Calculated properties

Formula & Symmetry & Functional & Result \\
\hline
K₃CaNi₂F₉ & P-3m1 & r2SCAN+U & mean Bader basin volume (K) 18.6 Å³; mean Bader basin volume (Ca) 10.9 Å³; mean Bader basin volume (Ni) 8.6 Å³; mean Bader basin volume (F) 14.3 Å³ \\
Nb₃Co₂Si & Fd-3m & r2SCAN meta-GGA & log moment slope with log volume 1.89; hydrostatic bulk modulus 202 GPa \\
Cu2MgSiTeSe3 & Cm & r2SCAN + spin-orbit coupling & valence split off energy 0.20 eV; valence spin splitting 0.00 meV; valence spin splitting coefficient α 0.14 eV Å; conduction spin splitting 0.00 meV; conduction spin splitting coefficient α 0.20 eV Å \\
Sc₂PdS & Cmcm & r2SCAN meta-GGA & field gradient Vzz (S) 1.20 ×10²¹ V/m²; field gradient's asymmetry (S) 0.65; quadrupole coupling size (S) 2.02 MHz; highest NQR line (S) 1.08 MHz \\